{"formula": "nickel phosphorus trisulfide", "sg": "C2/m", "case": "neutral S_{Ni} defect, 30-site supercell", "xc": "r²SCAN+rVV10", "mean outward relaxation of the nearest neighbours around the defect [Å]": 0.195, "largest host-atom relaxation distance [Å]": 0.568}
{"formula": "Cd2SeTe(11-20) surface", "sg": "P3m1", "case": "4.4 Å thin film", "xc": "HSE06@PBE", "electron affinity [eV]": 3.31}
{"formula": "Sc3Al2InN6", "sg": "Cm", "xc": "PBEsol", "mean atomic volume [Å^3/atom]": 10.6}
{"formula": "intermetallic Co4Pd3(100) surface", "sg": "C2/m", "case": "10.4 Å thin film", "xc": "PBEsol", "surface formation energy [J/m²]": 2.28}
{"formula": "ZrSnS3Se", "sg": "P3m1", "case": "neutral Va_{Se} defect, 24-atom supercell, referenced to the pure elements", "xc": "r²SCAN+D3(BJ)", "formation energy [eV]": 3.64}
{"formula": "AlGa3PAs2Sb", "sg": "Cm", "xc": "PBEsol", "harmonic mean of the directional hole effective masses [m₀]": 0.112, "G_VRH [GPa]": 40.31, "VRH-averaged elastic modulus E [GPa]": 100.9, "highest zone-center phonon frequency of the computed cell [cm^-1]": 381.1, "ΔE_mix vs. Cm Ga4PAs2Sb and Cm Al4PAs2Sb [meV/atom]": -6.298}
{"formula": "cadmium chloride", "sg": "R-3m", "case": "2D sheet, layer count 1", "xc": "LDA", "E_form [eV per atom]": -1.31}
{"formula": "β-Nb2N", "sg": "P-31m", "xc": "PW91", "D(E) averaged from about 0.4 eV below to about 0.4 eV above E_F [states/eV per atom]": 0.417}